Compound, System, Method, Remark, Result
"chlorinated m-HfO2(-111) (2.3 terminal Cl/nm², 6.9 bridging Cl/nm²)", "reaction Cl* + MoF6 → F* + MoF5Cl, A = 1.31 nm², P = 10 Pa", transition-state theory on HSE06-D3(BJ)//r2SCAN+rVV10, r2SCAN+rVV10 missed its lab check on sticking probabilities; includes the strain of a crowded layer; the saddle covers only part of the step, Arrhenius activation energy of the reaction from the adsorbed state (250 °C) 0.89 eV; log10 of the rate constant of the reaction from the adsorbed state in s⁻¹ (250 °C) 1.7; log10 of the reverse rate constant in s⁻¹ (250 °C) 2.5; log10 of the reaction probability per collision (250 °C) -10.6
bare TiN(100) slab, "(1,3-cyclohexadiene)(p-cymene)ruthenium adsorbed on a full inhibitor layer of butanethiol (bound by BuSH → C4H9S* + ½ H2; 5.6 per nm²), supercell area of 1.78 nm²", optB88-vdW//r2SCAN+rVV10, not checked against measurements; its electronic state is in doubt; the reference layer relaxed to a lower form, molecular adsorption energy (negative if bound) -0.75 eV
clean Cu(111), "reaction Mo(PhEt)2 → C16H19Mo* + H* (by C-H scission; Mo(PhEt)2 = bis(ethylbenzene)molybdenum), supercell area of 1.48 nm²", RPBE//r2SCAN+rVV10, r2SCAN+rVV10 missed its lab check on barriers; a structure isn't fully relaxed; the path was followed in a higher electronic state; the saddle may be that of another motion, transition-state energy (relative to the separated reactants) 2.24 eV
unpassivated (111)-oriented CoSi2 with a terminal Si-Co-Si trilayer, "reaction MoCl5 → MoCl4* + Cl* at a full inhibitor layer of (dimethylamino)trimethylsilane (bound by SiMe3(NMe2) → SiC5H14N* + H*; 2.7 per nm²), less one molecule per cell,, A = 1.10 nm², P = 10 Pa", transition-state theory on r2SCAN+rVV10, "not checked against measurements; from a constrained structure, not a true saddle; with estimated vibrations", log10 of the reverse rate constant in s⁻¹ (400 °C) 11.6
"Mo(110), with half a layer of O in threefold hollows (2×1)", "reaction Hf(NMe2)4 → HfC6H18N3* + C2H6N* (Hf(NMe2)4 = tetrakis(dimethylamido)hafnium) at a full inhibitor layer of (dimethylamino)trimethylsilane (bound by SiMe3(NMe2) → SiC3H9* + C2H6N*; 1.1 per nm²), 1.82 nm² cell", r2SCAN+rVV10, "the inhibitors move aside, over an unknown barrier", reacting Hf-N distance at the transition state 2.86 Å; reacting N-Mo distance at the transition state 2.14 Å; reacting Hf-O distance at the transition state 2.44 Å
bare C54-TiSi2(001), "reaction C4H9S* + H2 → BuSH + H* at a full inhibitor layer of butanethiol (bound by BuSH → C4H9S* + H*; 5.1 per nm²), 1.57 nm² cell", rev-vdW-DF2//r2SCAN+rVV10, r2SCAN+rVV10 missed its lab check on layers' densities and losses; a higher saddle may lie on the way; the slab has a lower form, activation barrier (from the adsorbed state) 0.80 eV; transition-state energy (relative to the separated reactants) 0.76 eV
clean W(110), "methoxo(methyl)bis(methylcyclopentadienyl)hafnium adsorbed on a full inhibitor layer of aniline (bound by aniline → C6H6N* + ½ H2; 2.7 per nm²), supercell area of 1.48 nm²", transition-state theory on r2SCAN+rVV10, not checked against measurements; with estimated vibrations, Arrhenius activation energy of molecular desorption (250 °C) 0.89 eV; log10 of the prefactor of molecular desorption in s⁻¹ (250 °C) 18.8; log10 of the rate constant of molecular desorption in s⁻¹ (150 °C) 8.1; log10 of the rate constant of molecular desorption in s⁻¹ (250 °C) 10.2; log10 of the rate constant of molecular desorption in s⁻¹ (350 °C) 11.6
"model native oxide of Mo: a-MoO3, 4.1 OH nm⁻²", "reaction C4H10O3P* + H2 → BuPO3H2 + H* at a full inhibitor layer of butylphosphonic acid (bound by BuPO3H2 + OH* → PC4H10O3* + H2O; 3.4 per nm²), supercell area of 1.46 nm²", HSE06-D3(BJ)//r2SCAN+rVV10, r2SCAN+rVV10 missed its lab check on layers' densities and losses; one patch of a glass that a learned potential made; the reference surface relaxed to a lower form, reaction energy (from the separated reactants to the separated products) 1.79 eV
amorphous Si3N4 surface with 4.3 NH2 nm⁻² and 4.3 NH nm⁻², "bis(ethylcyclopentadienyl)ruthenium adsorbed on a full inhibitor layer of phenol (bound by phenol → C6H5O* + H*; 1.7 per nm²), less one molecule per cell,, supercell area of 1.16 nm²", transition-state theory on rev-vdW-DF2//r2SCAN+rVV10, not checked against measurements; one patch of a glass that a learned potential made; the slab has a lower form; with estimated vibrations, Arrhenius activation energy of molecular desorption (250 °C) 0.99 eV; log10 of the rate constant of molecular desorption in s⁻¹ (150 °C) 6.4; log10 of the rate constant of molecular desorption in s⁻¹ (250 °C) 8.7; log10 of the rate constant of molecular desorption in s⁻¹ (350 °C) 10.2
clean Ru(0001), "reaction Cu(hfac)2 → C10HCuF12O4* + H* (by C-H scission; Cu(hfac)2 = bis(hexafluoroacetylacetonato)copper) at a full inhibitor layer of (dimethylamino)trimethylsilane (bound by SiMe3(NMe2) → SiC5H14N* + ½ H2; 1.9 per nm²), A = 1.57 nm², P = 10 Pa", transition-state theory on optB88-vdW//r2SCAN+rVV10, "not checked against measurements; an unconfirmed saddle; assumes that the H is carried off; the adsorbed precursor is ionized, so this holds only at about one per cell; the inhibitors move aside, over an unknown barrier; with estimated vibrations", "log10 of the net rate per site in s⁻¹, ignoring competing reactions (150 °C) 1.4; log10 of the net rate per site in s⁻¹, ignoring competing reactions (250 °C) 2.7; log10 of the net rate per site in s⁻¹, ignoring competing reactions (350 °C) 1.8"
H-passivated Ge(100)-2×1 with each dimer atom bonded to one H, "reaction Ge-H* + Ru(tmm)(CO)3 → Ge-Ru(CO)3(tmm·H)* (Ru(tmm)(CO)3 = tricarbonyl(trimethylenemethane)ruthenium), A = 1.28 nm², P = 10 Pa", transition-state theory on optB88-vdW//r2SCAN+rVV10, r2SCAN+rVV10 missed its lab check on sticking probabilities, Arrhenius activation energy of the reaction from the adsorbed state (250 °C) 1.26 eV; log10 of the rate constant of the reaction from the adsorbed state in s⁻¹ (250 °C) 1.7; log10 of the reverse rate constant in s⁻¹ (250 °C) -3.7; log10 of the reaction probability per collision (250 °C) -11.2
a-SiO2 (4.1 OH/nm²), "reaction O-[C10H23Si]* + HfCl4 → O-HfCl3* + [C10H23Si]Cl at a full inhibitor layer of (dimethylamino)dimethyl(octyl)silane (bound by SiMe2(nOct)(NMe2) + H* → SiC10H23* + C2H7N; 2.8 per nm²), less one molecule per cell,, A = 1.45 nm², P = 10 Pa", transition-state theory on rev-vdW-DF2//r2SCAN+rVV10, not checked against measurements; an unconfirmed saddle; one patch of a glass that a learned potential made; the reference layer relaxed to a lower form; the slab has a lower form; with estimated vibrations, log10 of the rate constant of the reaction from the adsorbed state in s⁻¹ (250 °C) -7.2
bare Co(0001), "reaction Mo(PhEt)2 → C16H19Mo* + H* (by C-H scission; Mo(PhEt)2 = bis(ethylbenzene)molybdenum), 1.47 nm² cell", RPBE//r2SCAN+rVV10, r2SCAN+rVV10 missed its lab check on barriers; a higher saddle may lie on the way; a lower path may exist; a structure isn't fully relaxed, transition-state energy (relative to the separated reactants) 1.71 eV
"bare cubic TaN(100), distorted", "reaction MoCl5 → MoCl4* + Cl* at a full inhibitor layer of butylphosphonic acid (bound by BuPO3H2 → PC4H10O3* + ½ H2; 5.2 per nm²), 1.54 nm² cell, gas at 10 Pa", transition-state theory on rev-vdW-DF2//r2SCAN+rVV10, "not checked against measurements; a structure isn't fully relaxed; each molecule is taken to wait as the bound ion; from a constrained structure, not a true saddle; its electronic state is in doubt; the adsorbed precursor is ionized, so this holds only at about one per cell; the ideal slab's distortion is peculiar to this cell; with estimated vibrations", log10 of the rate constant of the reaction from the adsorbed state in s⁻¹ (400 °C) -33.7
bare noncrystalline Al2O3, "reaction Ru(EtCp)2 → Ru(EtCp)* + EtCp* (Ru(EtCp)2 = bis(ethylcyclopentadienyl)ruthenium) at a full inhibitor layer of aniline (bound by aniline → C6H6N* + H*; 2.7 per nm²), less one molecule per cell,, A = 1.11 nm², P = 10 Pa", transition-state theory on ωB97M-V//r2SCAN+rVV10, "not checked against measurements; an unconfirmed saddle; crowded by its periodic images; one patch of a glass that a learned potential made; the product can fall back, so it assumes a further step that takes 1 s; with estimated vibrations", "log10 of the net rate per site in s⁻¹, ignoring competing reactions (150 °C) -45.1; log10 of the net rate per site in s⁻¹, ignoring competing reactions (250 °C) -36.9; log10 of the net rate per site in s⁻¹, ignoring competing reactions (350 °C) -33.1"
a-InGaZnO4 (6.9 OH/nm²), "reaction MoOCl4 → MoOCl3* + Cl*, supercell area of 1.16 nm²", HSE06-D3(BJ)//r2SCAN+rVV10, r2SCAN+rVV10 missed its lab check on barriers; a higher saddle may lie on the way; includes a rearrangement of the surface; one patch of a glass that a learned potential made; other bonds change too; the adsorbed molecule has a nearly broken bond; the slab has a lower form, activation barrier (from the adsorbed state) 0.47 eV
"Si0.5Ge0.5(100) whose mixed Si-Ge dimers bear OH on Si and H on Ge, on alternating sides of the row", "reaction O-H* + MoO2Cl2 → O-MoO2Cl* + HCl, supercell area of 1.22 nm²", optB88-vdW//r2SCAN+rVV10, "r2SCAN+rVV10 missed its lab check on barriers; a lower, reacted state exists; one random arrangement of the alloy", activation barrier (from the adsorbed state) 0.63 eV
"Si(100)-(2×1), with one H on each dimer atom, carrying the product of Si-H* + Ru(dmpd)2 → Si-Ru(dmpd)* + Hdmpd (with further changes of bonds)", "reaction RuH(dmpd)* + H2 → RuH2* + Hdmpd, 1.18 nm² cell", optB88-vdW//r2SCAN+rVV10, not checked against measurements; other bonds change too; the precursor's own reaction is doubtful, reaction energy (from the separated reactants to the adsorbed products) -0.03 eV; reaction energy (from the separated reactants to the separated products) 1.75 eV; desorption energy of the gaseous product 1.79 eV
"disordered RuO2 layer on Ru(0001), with 3.8 OH per nm² (a model of ruthenium's native oxide)", "reaction C2H3O2* → C2H3O* + O* at a full inhibitor layer of acetic acid (bound by AcOH + OH* → C2H3O2* + H2O; 3.8 per nm²), 1.57 nm² cell", rev-vdW-DF2//r2SCAN+rVV10, r2SCAN+rVV10 missed its lab check on layers' densities and losses; its electronic state is in doubt; one patch of a glass that a learned potential made; the products may lie far above their lowest places, reaction energy (to the adsorbed products) 1.51 eV
hydroxylated m-ZrO2(-111) with 4.5 bridging OH/nm², "bis(acetylacetonato)dicarbonylruthenium adsorbed, supercell area of 1.33 nm²", transition-state theory on r2SCAN+rVV10, not checked against measurements; crowded by its periodic images; includes a rearrangement of the surface; the adsorbed molecule has a nearly broken bond, Arrhenius activation energy of molecular desorption (250 °C) 2.03 eV; log10 of the prefactor of molecular desorption in s⁻¹ (250 °C) 21.4; log10 of the rate constant of molecular desorption in s⁻¹ (150 °C) -2.7; log10 of the rate constant of molecular desorption in s⁻¹ (250 °C) 1.9; log10 of the rate constant of molecular desorption in s⁻¹ (350 °C) 5.0; log10 of the rate constant of molecular desorption in s⁻¹ (450 °C) 7.3
wurtzite CoO(0001) with 5.7 bridging OH per nm² (a model of cobalt's native oxide), "reaction O-[C3H9Si]* + Hf(NMe2)4 → O-Hf(NMe2)3* + [C3H9Si]NMe2 (Hf(NMe2)4 = tetrakis(dimethylamido)hafnium) at a full inhibitor layer of (dimethylamino)trimethylsilane (bound by SiMe3(NMe2) + H* → SiC3H9* + C2H7N; 2.8 per nm²), less one molecule per cell,, 1.40 nm² cell, gas at 10 Pa", transition-state theory on rev-vdW-DF2//r2SCAN+rVV10, not checked against measurements; this method nearly closes the oxide's gap; with estimated vibrations, log10 of the rate constant of the reaction from the adsorbed state in s⁻¹ (250 °C) 6.0